Calculated properties

vdW-DF3-opt1 predicts that Ca2CdSO6 (R-3) has a calculated minimum vertical band gap of 2.377 eV. PBE0 predicts that Be2Hg4TeSe5 (Cm) (-3% biaxial strain in the (001) plane) has a calculated minimum vertical band gap of 1.683 eV. DD-RSH-CAM gives CdGe2O5 (C2/c) a calculated minimum vertical band gap of 5.244 eV. SOGGA predicts that CdGa2S3Se (P1) has a calculated minimum vertical band gap of 1.961 eV.